HSE06-D3(BJ)//r2SCAN+rVV10 with a ωB97M-V cluster correction predicts that the etch step (*Ge)(*Si)Si(OH)2 + H2O(g) + H2O(g) → (*Si)Si(OH)3 + *GeH + H2O(g) (H2O breaking the Si-Ge back bond, with a second H2O as the proton's relay; once the site has reacted with 1 H2O) on H-covered Si0.5Ge0.5(100) surface (2×1, 1 H on each dimer atom) (reacting Si with initial Si–O 1.64, 1.65 Å, Si–Si 2.36 Å and Si–Ge 2.40 Å, 2.40 Å bond cleaved, 1.22 nm² supercell) (remark: r2SCAN+rVV10 missed its lab check on barriers; one random arrangement of the alloy) has an activation barrier (from the adsorbed state) of 1.30 eV, a transition-state energy (relative to the separated reactants) of 0.32 eV and a reverse barrier (from the adsorbed products) of 1.34 eV. PBEsol on r2SCAN geometries predicts that the Zn interstitial in Ta4N3 (I4/mmm, no. 139) (vacancy-ordered rock-salt structure) (remark: not checked against measurements) has a solution energy (against bulk Zn) of 4.14 eV. r2SCAN gives HfB2 (hafnium diboride) (P6/mmm, no. 191) (AlB2-type, (0001)[2-1-10] shear, other stress components relaxed) (remark: not checked against measurements) an engineering shear strain at the peak stress of 28 %. ωB97X-D3(BJ) gives gaseous Ti(CH3)2F2 a dipole moment of 1.77 D. PBEsol on r2SCAN+rVV10 geometries gives an unsupported (101) nanosheet comprising 8 cationic layers of orthorhombic Pca21-Hf0.5Zr0.5O2 (polar axis c, Hf and Zr in alternating planes, +3% biaxial strain, 1 × (OH⁻ on the positive face and H⁺ on the negative face) per 39 Å² cell) (remark: not checked against measurements; includes the effect of the field from its faces' net charge; the bare film is only metastable) an energy change from the bare film (per pair of charges put on the faces, taking up H2O, negative if favorable) of -2.251 eV. HSE06 gives a pair made of Zr-site La and the H interstitial in zircon-type ZrSiO4 (charge +2, spin 1, about C1 symmetry, nucleus: O with 1 Si at 1.64 Å and 2 Zr at 2.15 to 2.79 Å, with the most spin) (remark: the defect's images may have set the spin's place) an isotropic ¹⁷O hyperfine coupling a of -19.9 MHz, an axial ¹⁷O hyperfine coupling b (A∥ = a + 2b) of -51.5 MHz, a quadrupole coupling eQVzz/h of ¹⁷O of -11.5 MHz, a field-gradient asymmetry η of 0.68, a net spin on the atom (in its Voronoi cell) of 0.641 electrons and a net s spin on the atom (in its PAW sphere) of 0.010 electrons. harmonic transition-state theory on RPBE//rev-vdW-DF2 gives O–O bond cleavage (O2* → 2 O*) on Ir(211) at a Cp precoverage of 1.6 per nm² (in-plane cell area 1.82 nm²) (remark: any barrier to entering the layer is left out) a log10 of the reaction probability per collision from the gas (300 °C, if the layer doesn't block it) of 0.0. r2SCAN gives diffusion of the pair of substitutional Cu and a vacancy on Al sites along the coincidence interface of Al3Sc(111) with Ta-terminated WC-type TaN(0001) (1:4 surface unit cells, twist angle 0°, in-plane strain in TaN of -1.6% and -1.6%) (remark: this method missed its lab check; an idealized interface) a migration barrier (along [10-1]) of 1.21 eV, a migration barrier (along [-12-1]) of 1.21 eV, a migration barrier in the easiest direction minus the bulk's of 0.07 eV and a migration barrier in the easiest direction minus the bulk's, plus the segregation energy of 0.66 eV. HSE06 on r2SCAN geometries predicts that an In atom (bonded to 5 O at 2.06 to 2.37 Å) in amorphous In-Ga-Zn oxide (In:Ga:Zn = 2:1:3) (defect-free, quenched sample 3) (remark: such values missed their lab check, which had only other elements; a learned potential made the glass) has a quadrupole coupling C_Q of ¹¹⁵In of 211 MHz. PBEsol on HSE06 geometries gives a pair made of Ga-site B and Ga-site Mg in wurtzite gallium mononitride (charge 0, spin 1/2, about C1 symmetry, nucleus: B with 3 N at 1.48 to 1.55 Å, part of the defect, 2.79 Å from the atom with the most spin) an isotropic ¹¹B hyperfine coupling a of 0.40 MHz, an axial ¹¹B hyperfine coupling b (A∥ = a + 2b) of 0.46 MHz, a quadrupole coupling eQVzz/h of ¹¹B of 3.34 MHz and a net spin on the atom (in its Voronoi cell) of 0.000 electrons. rev-vdW-DF2 predicts that an ordered monolayer of the aminosilane C14H16F17NSi (O-H* + R-SiMe2(NMe2) → O-SiMe2R* + HNMe2, R = 1H,1H,2H,2H-perfluorodecyl) on hydroxylated α-Al2O3(1-102) with 4.1 terminal and 4.1 bridging OH per nm² (coverage 2.05 molecules nm⁻², 1 per surface cell) (remark: not checked against measurements) has a reaction energy per molecule (from the uncoated surface and the gas, negative if favourable) of -1.57 eV and a reaction energy per area (from the uncoated surface and the gas, negative if favourable) of -3.2 eV/nm². DD-PBE0 on HSE06 geometries gives C on N's site next to C on N's site in wurtzite AlN (P63mc) (charge +3, spin 1/2, about Cs symmetry, nucleus: N with 5 Al at 1.87 to 2.19 Å, 4.34 Å from the atom with the most spin) an isotropic ¹⁴N hyperfine coupling a of 3.40 MHz, an axial ¹⁴N hyperfine coupling b (A∥ = a + 2b) of 0.84 MHz, a quadrupole coupling eQVzz/h of ¹⁴N of 1.09 MHz and a net spin on the atom (in its Voronoi cell) of 0.016 electrons. r2SCAN gives Ta at an W site in a-W36Si14N50 (average over sites) (remark: a learned potential made the glass) a Bader charge of Ta of 1.79 e, a Bader volume of Ta of 12.9 Å³, a magnetic moment of Ta of 0 μB and a distance from Ta to its nearest atom of 2.05 Å. r2SCAN+rVV10 gives a single Co atom adsorbed on Cu(111) with 1/4 of the top-layer Cu atoms replaced by Co (remark: not checked against measurements; the saddle is unconfirmed; the added element's arrangement is assumed) a hopping diffusion barrier in the easiest direction of 0.158 eV. r2SCAN-D4//ωB97X-D3(BJ) predicts that the product complex of the gas-phase ligand exchange MoOF4 + TiCl4 → MoOClF3 + TiCl3F (singlet) (remark: not checked against measurements) has an enthalpy at 298 K relative to the separated reactants of -43.8 kJ/mol. PBEsol ΔSCF on r2SCAN+rVV10 geometries gives a Si atom (in Cl2HSi; bonded to H and 2 Cl, and to O of the surface) of reacted SiHCl3 (split into Cl2HSi (on O) and Cl (on Zn)) on fluorinated ZnO(10-10) (wurtzite) with F at 11.9 per nm² (adsorbate coverage of 0.75 per nm²) (remark: its lab check passed, but had no case like this; the surface is metastable, as it has a lower form; other products may be lower) a core-level Si 2p3/2 binding energy (from the vacuum level of the adsorbate-free surface, calibrated to one measured line) of 109.17 eV. ωB97M-V/SMD//B3LYP-D4 predicts that aqueous-phase Sn–O bond breaking by the HF2⁻ anion in tin silicate modeled by the Sn(OH)3-OSi(OH)3 cluster (3 additional explicit water molecules, 1 M etchant, alternative to the lowest pathway found, incoming group binds to the metal first) (remark: this method missed its lab check; the metal has fewer neighbors than in many solids, so may react far more easily than its film; the metal may hold too few waters; ωB97M-V's barriers on metals are below measured ones; forms with a further bridge, which can be much lower, were left out) has a Gibbs energy barrier at 25 °C (largest rise from the reactants or any minimum reached first) of 48.4 kJ/mol. r2SCAN on r2SCAN+rVV10 geometries gives a Si atom (bonded to 3 Cl and Si) of intact adsorbed Si2Cl6 on pristine Al(111) (adsorbate coverage of 0.91 per nm²) (remark: partly dissociated, with a bond stretched by over 18%; at best metastable, as a reacted form is lower) a Bader charge of Si (ground state) of 2.08 e, a Bader charge of Si (with the core hole, counting its charge) of 1.31 e and an adsorbate's gain of Bader electrons with the core hole (which overstates the charge transfer) of 0.64. r2SCAN+rVV10 gives the removal of one surface atom as HfBr4(g) on structurally rearranged, initially clean (001) face of monoclinic HfO2 that has adsorbed 8.5 HBr molecules per square nanometer (surface area of 1.05 nm² per cell) (remark: not checked against measurements; a rebuilt layer, which a real surface needn't reach; an upper bound) a removal energy (at the easiest site found, with any ligands taken from the surface) of 2.77 eV. HSE06 on r2SCAN+rVV10 geometries gives w-ZnO with 8.33% In and 4.17% compensating vacancies on the cation sublattice (zero stress, one Zn42In4O48 SQS supercell, coherent switching path through the planar layered-hexagonal structure) a calculated band gap (at the transition state) of 2.58 eV. LDA predicts that cation-anion co-doped m-Hf0.5Zr0.5O2 (P21/c), Sc on 6.25% of cation sites, Cl on 3.12% of anion sites (zero pressure, one Hf15Zr15Sc2O62Cl2 SQS) (remark: not checked against measurements) has a shortest edge of the pseudocubic cell of 5.077 Å, a middle edge of the pseudocubic cell of 5.194 Å and a longest edge of the pseudocubic cell of 5.203 Å. PBEsol gives wurtzite-structure GaN containing 8.33 at.% calcium and 8.33 at.% hafnium relative to total cations ((0001) layer under equibiaxial strain of 0%, one Ga40Ca4Hf4N48 special quasi-random cell, domain-wall-free polarity inversion through the h-BN-like layered structure) (remark: not checked against measurements) a switching barrier of 415.2 meV per formula unit, an energy of the reversed state relative to the start, with the dopants left in place of 12.4 meV per formula unit and a spontaneous polarization (half the charge switched along c) of 123.4 μC/cm². optB88-vdW//rev-vdW-DF2 gives the reaction Ni(dmap)2* + O* → Ni(CH3N(CH3)CH2C(CH3)O)(dmap)* + OH* on Ni(111) (dmap: 1-dimethylamino-2-propoxide) (remark: this method puts whole depositions too far uphill) a reaction energy (each species adsorbed separately) of -0.12 eV. r2SCAN+rVV10 predicts that the reaction Ni(Me2amd)* + F* + H(Me2amd)(g) → Ni(Me2amd)2* + HF(g) (Me2amd = N,N'-dimethylacetamidinate) at a top Ni atom (originally bonded to 5 F) on NiF2 (110) surface (surface area of 1.20 nm² per cell) (remark: not checked against measurements; crowded by its periodic images) has a reaction energy of the ligand's uptake of 1.11 eV. detailed balance with unit sticking on rev-vdW-DF2 predicts that TiCpCl3 adsorbed on Si/Ti-terminated Ti5Si3(0001) (remark: this method missed its lab check on binding energies; the program warned about an electronic state) has a log10 of the desorption rate constant in s⁻¹ (200 °C) of -8.2, a log10 of the desorption rate constant in s⁻¹ (300 °C) of -3.6 and a log10 of the desorption rate constant in s⁻¹ (400 °C) of -0.4. r2SCAN ΔSCF on r2SCAN+rVV10 geometries gives a C atom (in C2H6N; bonded to 3 H and N; one of 2 alike) of the adsorbed product of the step W(NtBu)2(NMe2)2 → W(NtBu)2(NMe2)* + NMe2* on pristine TiN(100) (adsorbate coverage of 0.86 per nm²) (remark: not checked against measurements; the product may have lower forms) an initial-state part of the C 1s shift (relative to C bonded to 3 H and N in gaseous W(NtBu)2(NMe2)2, after adding the adsorbate-free surface's work function) of -0.38 eV. HSE06 predicts that a near-interface Si dangling bond with three O neighbours in SiO2/Si(001) (model 2) (2.6 Å into the amorphous SiO2 from interface 1, total charge 0, reaction: Si-Cl + H2O → Si-OH + HCl) (remark: one path at one site in one model; not checked against measurements) has an energy of the initial state relative to the neutral passivated site alone and H2O in the gas of -0.08 eV, an energy of the transition state relative to the neutral passivated site alone and H2O in the gas of 0.99 eV and an energy of the final state relative to the neutral passivated site alone and H2O in the gas of -0.49 eV. HSE06-D3(BJ)//r2SCAN+rVV10 predicts that the reaction GeH3SiH3(g) → GeH3* + SiH3* (dissociative adsorption) at neighbouring atoms of two dimers in one row (bare Si and bare Si) on otherwise H-terminated Si(001)-(2×1) (A = 2.36 nm² per surface cell) (remark: r2SCAN+rVV10 missed its lab check on barriers; other bonds change too; the product isn't quite the equation's) has a reverse barrier of 1.16 eV. HISS + transition-state theory with a kT/h prefactor gives an O dangling bond (backed by one Si) near the interface of amorphous SiO2 on monolayer MoS2 (1.6 Å into the amorphous SiO2 from interface 1, total charge 0, reaction: O-H + H′2 → O-H′ + HH′) (remark: one path at one site in one model; the same calculation in HSE06 missed its lab check) a log10 of the zero-point-corrected forward rate per second (at 125 °C) of -16.5, a log10 of the zero-point-corrected forward rate per second (at 400 °C) of -4.3, a log10 of the zero-point-corrected reverse rate per second (at 125 °C) of -16.4 and a log10 of the zero-point-corrected reverse rate per second (at 400 °C) of -4.2. r2SCAN on HSE06 geometries gives Nb on Zr's site in monoclinic ZrO2 (P21/c) (charge 0, spin 1/2, about C1 symmetry, nucleus: Nb with 7 O at 2.00 to 2.27 Å, part of the defect and with the most spin) (remark: transition-metal guests' couplings missed their lab check; much of the isotropic part may be the PAW potential's error; the PAW potential put a test molecule's isotropic part far off; the orbital term is left out, and may be large; in a test radical the isotropic part was over 25% off the all-electron value) an isotropic ⁹³Nb hyperfine coupling a of -262 MHz. r2SCAN+rVV10//rev-vdW-DF2 predicts that HF on Ru/Si-terminated CsCl-type RuSi(110) precovered with 14.4 F atoms per square nanometre (in-plane cell area 0.97 nm²) (remark: the same calculation in rev-vdW-DF2 missed its lab check on clean surfaces; the surface itself rearranges; the layer rearranges into a lower form than its reference; an adsorbed state may be short-lived; the layer has a lower arrangement that the search missed; the search may have missed a lower arrangement of the layer; may include a further rebuilding of the surface; the layer is metastable; it binds differently on the clean surface) has a change in adsorption energy from the clean surface (positive if weaker) of -0.30 eV. HSE06 on r2SCAN+rVV10 geometries predicts that Zn/Ge co-doped rocksalt AlN with 16.7% Zn and 16.7% Ge on the cation sites (zero pressure, one Al32Zn8Ge8N48 SQS) (remark: this method missed its lab check) has a calculated band gap (counting any defect levels) of 3.08 eV.